DFT results

crystal  space group  system  method  result
Ca3GeN3  R-3  -  AFQMC on cohesion (with the RPA's size correction)  cohesive energy by AFQMC 4.36 eV per atom; share of the cohesive energy that comes from correlation 47 %
Zr3ScN4(31-1) surface  C2/m  -  r2SCAN  work function 2.02 eV
arsenic monoselenide(110) surface  P21/c  -  r2SCAN+rVV10  surface energy 0.20 J/m2
Cd3RhNa  Cmmm  -  r2SCAN  formation energy -0.04 eV/atom
NiAs-type chromium monoantimonide  -  -  r2SCAN  magnetic moment 0.00 μB/atom
half-Heusler MgLiAs  -  -  r2SCAN  bulk modulus 51 GPa
C7H4OClF(210) surface  P21/c  -  r2SCAN+rVV10  surface energy 0.16 J/m2
RaSbO2I  Cmcm  (010) surface  r2SCAN+rVV10  ionization potential 6.48 eV